Computed values

Q: What does r2SCAN+D4 give for AgNbSe₂ (P6₃/mmc)?
A: The net moment is 0.00 μB per atom.

Task: estimate the r2SCAN+rVV10 result for Cs₂Rh₃Nb₃Te₁₂ (P1).
Answer: density 5.71 g/cm³, energy above competing phases 31 meV/atom and cohesive energy 4.10 eV/atom